{"formula": "Na3Tb2BiS6", "sg": "C2/m", "xc": "DFT-r2SCAN", "volume [Å³ per atom]": 23.2}
{"formula": "CaIrO3", "sg": "R-3", "case": "193Ir Mössbauer spectroscopy", "xc": "DFT-r2SCAN", "isomer shift against Ir metal (Ir) [mm/s]": -1.05}
{"formula": "Cs4Ce3NdS8", "sg": "R-3m", "xc": "r2SCAN+rVV10", "distance to the next valence band of its spin [eV]": 0.00, "distance to the valence top of the other spin [eV]": 2.02}
{"formula": "La8Al3Ge9", "sg": "C2/m", "xc": "DFT-r2SCAN", "magnetisation [T]": 0.031, "spin polarisation at Fermi level [%]": -6}
{"formula": "RbMg2Zn2P3", "sg": "R-3m", "xc": "DFT-r2SCAN", "nearest neighbours (Zn–P) [Å]": 2.32, "nearest neighbours (Mg–P) [Å]": 2.51, "nearest neighbours (Rb–P) [Å]": 3.47}
{"formula": "Y8PtTe4S3", "sg": "R-3m", "xc": "r2SCAN+rVV10", "field gradient Vzz (S) [×10²¹ V/m²]": 1.52, "field gradient's asymmetry (S)": 0.70, "quadrupole coupling size (S) [MHz]": 2.55, "highest NQR line (S) [MHz]": 1.37}
{"formula": "AgCu2PdCl6", "sg": "R-3", "xc": "DFT-HSE06", "sizes of the largest moments within atomic spheres (Pd) [μB]": 0.93, "sizes of the largest moments within atomic spheres (Cu) [μB]": 0.10}
{"formula": "Zr2PtAuAl2", "sg": "P-6m2", "xc": "DFT-r2SCAN", "site moments (Zr) [μB]": 0.32, "site moments (Pt) [μB]": 0.08, "site moments (Au) [μB]": 0.04}